DFT results

1. unfunctionalized Cu2O(111), ordered monolayer of C6H6O (R-OH → RO* + H*, R = phenyl, H* on a surface anion), 3.23 × 10¹⁴ molecules/cm², 1 per cell: r²SCAN+rVV10 on rev-vdW-DF2 geometries (remark: this kind of calculation missed its lab check; such changes were mostly too negative; a non-stoichiometric surface may be more stable; includes a rearrangement of the surface) coating-induced work function change Δφ from the vacuum level shift under flat-band conditions -0.17 eV
2. AlCl3 on amorphous SiO2 with 4.1 OH/nm², molecular adsorbate, areal density 0.69 nm⁻²: r²SCAN+rVV10 (remark: this method missed its lab check; one small patch, and a learned potential made the glass; counts from the monomer, though the vapour can be largely dimers; the surface is metastable, as it has a lower form) adsorption energy E_ads (negative = exothermic) -1.85 eV
3. amorphous mixed oxide of indium, gallium and zinc in the atomic proportions 2:1:1, O atom (bonded to 2 In, 1 Ga and 1 Zn; 3.01 Å from the defect) at interstitial H (charge +1; as a hydroxyl; nearest metals In at 2.5 Å, Ga at 2.7 Å, In at 2.7 Å, In at 2.8 Å and In at 3.1 Å): r²SCAN (remark: such values missed their lab check; a learned potential made the glass) electric quadrupole coupling constant C_Q of the O-17 nucleus -3.76 MHz, EFG asymmetry parameter η 0.57
4. isolated neutral Al–Ga diatomic system, lowest potential curve found, separated-atom asymptote set to zero: scalar-relativistic r²SCAN (remark: not checked against measurements) interatomic potential at 1.1 Å 41.42 eV, interatomic potential at 1.2 Å 27.93 eV, interatomic potential at 1.3 Å 18.97 eV, interatomic potential at 1.4 Å 12.75 eV, interatomic potential at 1.5 Å 8.323 eV, interatomic potential at 1.6 Å 5.141 eV
5. the first transition state in the aqueous cleavage of the Si-Si bond of SiH(SiH3)2-SiH3 (a cluster model of silicon) by F⁻ with NH4⁺, 3 further explicit waters, etchant at 1 mol/L, its parts already together, associative path; at this point: Si-F forms: B3LYP-D4/C-PCM internuclear distance of the scissile Si–Si bond to the leaving group 2.342 Å, imaginary frequency magnitude 99 1/cm, silicon–fluorine separation along the forming bond 2.144 Å, forming bond–leaving group bond angle 86 deg
6. Si dangling bond with mixed back-bonding (two C, one N) near nitrided-SiO2-covered 4H-SiC(11-20), 0.6 Å into the 4H-SiC from interface 2, total charge +1, reaction: Si-H + H in a bond of the channel → bare Si + H2: HISS (remark: one path at one site in one model; the bonds that change differ from those named; the same calculation in HSE06 missed its lab check) E_a,fwd 1.06 eV, reverse barrier 1.12 eV, reaction energy ΔE_r (E_FS − E_IS) -0.07 eV
7. gas-phase reaction SiF3(NiPr2) → SiHF3 + iPrN=CMe2: transition-state theory on CCSD(T)//PBE0-D3(BJ) (remark: not checked against measurements) log10 of the HPL rate constant k∞ in s⁻¹ at 200 °C -19.0, log10 of the HPL rate constant k∞ in s⁻¹ at 300 °C -13.4, log10 of the HPL rate constant k∞ in s⁻¹ at 400 °C -9.4
8. gas-phase reaction ZnH(iPr) → ZnH + iPr: a collision-limit estimate on ωB97M-V//PBE0-D3(BJ) (remark: not checked against measurements) log₁₀ of the upper-bound high-pressure-limit rate coefficient in s⁻¹ at 200 °C -10.3, log₁₀ of the upper-bound high-pressure-limit rate coefficient in s⁻¹ at 300 °C -5.4, log₁₀ of the upper-bound high-pressure-limit rate coefficient in s⁻¹ at 400 °C -1.9